First-principles data

4H-SiC, arsenic-carbon pair (As_Si–Cᵢ), 4H polytype, charge 0, spin 1/2, on the hexagonal site of Si, about Cs symmetry, nucleus: C with 1 C at 1.40 Å, 1 As at 1.77 Å and 3 Si at 1.98 to 2.22 Å, part of the defect and with the most spin | DD-PBE0 on HSE06 geometries | ¹³C Fermi contact term a 36.4 MHz | ¹³C anisotropic hyperfine parameter b (A∥ = a + 2b) 44.0 MHz | Voronoi spin population of the atom 0.468 electrons